At the r2SCAN+rVV10 level, zinc blende GaN with As on 2.08% of the anion sites (stress-free, Ga48N47As cell) shows a volume per cation site of 22.97 Å³.